First-principles data

crystal & space group & case & measured & functional & remark & result \\
\hline
Cd2SeTe & R3m & - & - & hybrid DFT (HSE06) & - & computed min. direct gap 1.085 eV \\
Ge4H6Cl10Si4 & P-1 & - & - & HSE06+D3 & - & computed min. direct gap 4.996 eV \\
rorisite (CaFCl) & - & (001) plane strained biaxially by -2.4% & - & hybrid DFT (HSE06) & - & computed min. direct gap 7.296 eV \\
NaIF & I4/mmm & - & - & B1WC & - & computed min. direct gap 1.605 eV \\
spinel ZnGa2O4 & Fd-3m & +1.5% biaxial strain in the (001) plane & - & DFT (r2SCAN) & - & computed min. direct gap 3.193 eV \\
Cd3Zn2Se3Te2 & Cm & - & - & PBE0 & - & computed min. direct gap 1.941 eV \\
C10H7I2NO3S & P-1 & - & - & DFT (r2SCAN) & - & computed min. direct gap 2.753 eV \\
AlNbO4 & P21212 & +1% biaxial strain in (100), no Poisson relaxation & - & DSH & - & computed min. direct gap 4.862 eV \\
C14H18Au2Cl4N2 & C2/m & +1.5% biaxial strain in the (001) plane, other dimensions held & - & HSE06+D3 & - & computed min. direct gap 2.823 eV; strain energy 0.149 meV atom⁻¹; mean biaxial stress (tension positive) 0.380 GPa \\
Pd3ZnO6 & Cmmm & -1.5% uniaxial deformation along [010] & - & DFT (r2SCAN) & - & computed min. direct gap 0.386 eV \\
InVO4 & I41/a & shear strain of +1.5% between the [100] and [001] directions & - & rMS-RPBEl & - & computed min. direct gap 2.096 eV \\
KIrSe2 & R-3m & - & - & hybrid DFT (HSE06) & - & computed min. direct gap 2.130 eV; G_VRH 35.93 GPa; Hill Young's modulus EH 90.67 GPa; elastic tensor component C11 156.3 GPa; elastic tensor component C12 44.16 GPa; elastic tensor component C13 34.91 GPa \\
ZnS2C2O6F6 & R-3 & - & - & TASK & - & computed min. direct gap 7.975 eV \\
rutile SnO2 & P42/mnm & +1.5% biaxial strain in the (100) plane & unstrained SnO2 (tetragonal, P42/mnm): band gap = 3.6 eV & hybrid DFT (HSE06) & - & computed min. direct gap 2.744 eV; orientationally averaged effective hole mass (harmonic average) 1.431 m_e; strain energy 5.059 meV atom⁻¹; mean biaxial stress (tension positive) 4.449 GPa \\
BaYBS4 & C2/m & - & - & hybrid DFT (HSE06) & - & computed min. direct gap 2.548 eV \\
C16H30Si2 & P-1 & under 2 GPa & - & TASK & - & computed min. direct gap 4.183 eV \\
8H-SiC & P63mc & - & SiC (3C, F-43m): smallest direct gap = 5.8 eV (X5v-X1c critical point transition, assigned with band calculation, reflectivity) & DFT (LDA) & - & computed min. direct gap 2.818 eV \\
C42H24N16Te2 & P-1 & - & - & rVV10 & doubtful: the gap is so narrow that the bands may be crossed or inverted & computed min. direct gap 0.048 eV \\
monoclinic fergusonite LuNbO4 & - & - & - & HSE12s+SOC & - & computed min. direct gap 5.748 eV; orientationally averaged effective hole mass (harmonic average) 1.683 m_e \\
YRhH6 & R-3m & - & - & PBE0 & - & computed min. direct gap 3.674 eV \\
CdSnO2 & Pmm2 & under 8 GPa & - & TASK & - & computed min. direct gap 1.436 eV \\
Sr2ZrTiO6 & P4mm & - & - & hybrid DFT (HSE06) & - & computed min. direct gap 3.892 eV \\
WS2 & - & two-dimensional (2D) nanosheet, ε_biax = -1% in plane & - & GFN1-xTB (tight binding) & - & computed min. direct gap 2.341 eV \\
YbOCl & R-3m & -2% uniaxial strain along [11-20] & - & HSE06+D3 & 4f levels left out & computed min. direct gap 6.508 eV; orientationally averaged effective hole mass (harmonic average) 1.904 m_e; strain energy 3.046 meV atom⁻¹; uniaxial stress (+ tensile, − compressive) -2.628 GPa \\